Simulation summary

[DFT-LDA] aluminium arsenate (space group P1, #1) (remark: doubtful: it includes the strain energy of another functional's geometry): energy relative to the C2221 ordering = 154.5 meV atom⁻¹
[vdW-DF-cx] Ga2AlN3 (space group F222, #22) (remark: doubtful: it includes the strain energy of another functional's geometry): energy relative to the C2221 ordering = 2.005 meV atom⁻¹